ZnMgRb2F6 (P4/mmm, no. 123), -0.75% biaxial strain in the (001) plane / PBE+D4 / calculated smallest direct gap 6.094 eV
AlInCdO4 (R3m, no. 160) / DFT (PBE) (remark: doubtful: it includes the strain energy of another functional's geometry) / E_form -1.84 eV/atom
Y2Tl2S3O (Pm, no. 6), +2% biaxial strain in the (001) plane / DFT (PBE) / average volume per atom 25.8 Å3/atom
WSnO5 (I4mm, no. 107), at 6 GPa / PET-OMAD-S (machine-learned potential) / average volume per atom 17.5 Å3/atom